{"compound": "CdSnO3", "space_group": "R32", "method": "MACE-MPA-0 (machine-learned potential)", "shear modulus (Hill average) [GPa]": 47.29, "Young's modulus (Hill average) [GPa]": 127.3, "elastic constant C11 [GPa]": 225.1, "elastic constant C12 [GPa]": 132.7, "elastic constant C13 [GPa]": 90.08, "elastic constant C33 [GPa]": 186.4}
{"compound": "Pb₆S₅Se", "space_group": "No. 164", "method": "PET-OMat-S (machine-learned potential)", "shear modulus (Hill average) [GPa]": 25.74, "Young's modulus (Hill average) [GPa]": 65.51, "elastic constant C11 [GPa]": 80.14, "elastic constant C12 [GPa]": 25.36, "elastic constant C13 [GPa]": 37.98, "elastic constant C33 [GPa]": 68.88}
{"compound": "In2AlPSb2", "space_group": "P3m1", "method": "PET-MAD-S 1.6 (machine-learned potential)", "shear modulus (Hill average) [GPa]": 23.32, "Young's modulus (Hill average) [GPa]": 60.79, "elastic constant C11 [GPa]": 80.70, "elastic constant C12 [GPa]": 34.04, "elastic constant C13 [GPa]": 33.13, "elastic constant C33 [GPa]": 104.5}
{"compound": "Li₄H₈O₄Br₃Cl", "space_group": "No. 6", "method": "GGA-PBEsol", "shear modulus (Hill average) [GPa]": 15.98, "Young's modulus (Hill average) [GPa]": 40.20, "highest zone-centre vibration of the computed cell [cm⁻¹]": 3352, "energy of mixing from LiH2OCl and LiH2OBr in the Cmcm structure [meV/atom]": 1.577, "Poisson's ratio (Hill average)": 0.258, "longitudinal speed of sound in a polycrystal [km/s]": 4.319}
{"compound": "indium aluminum gallium nitride InAlGa₃N₅", "space_group": "No. 10", "method": "MACE-MPA-0+D3(BJ) (machine-learned potential)", "shear modulus (Hill average) [GPa]": 116.3, "Young's modulus (Hill average) [GPa]": 296.4, "highest zone-centre vibration of the computed cell [cm⁻¹]": 646.1, "energy of mixing from InAl4N5 and InGa4N5 in the R-3m structure [meV/atom]": 12.73, "Poisson's ratio (Hill average)": 0.274, "longitudinal speed of sound in a polycrystal [km/s]": 7.252}
{"compound": "Cd₄TeS₃", "space_group": "No. 215", "method": "Stillinger-Weber (force field)", "shear modulus (Hill average) [GPa]": 33.65, "Young's modulus (Hill average) [GPa]": 84.05, "energy of mixing from CdTe and CdS in the F-43m structure [meV/atom]": 33.92, "Poisson's ratio (Hill average)": 0.249, "longitudinal speed of sound in a polycrystal [km/s]": 4.406, "transverse speed of sound in a polycrystal [km/s]": 2.548}
{"compound": "palladium nickel silicide PdNi₃Si₄", "space_group": "No. 6", "method": "MACE-MPA-0 (machine-learned potential)", "shear modulus (Hill average) [GPa]": 69.69, "Young's modulus (Hill average) [GPa]": 182.4}
{"compound": "Na₄Ni₂AlGaF₁₄", "space_group": "No. 12", "method": "PET-OMat-S+D3(BJ) (machine-learned potential)", "remark": "not the ground state", "shear modulus (Hill average) [GPa]": 37.45, "Young's modulus (Hill average) [GPa]": 94.87, "highest zone-centre vibration of the computed cell [cm⁻¹]": 634.4, "energy of mixing from Na2NiAlF7 and Na2NiGaF7 in the Imma structure [meV/atom]": -0.167}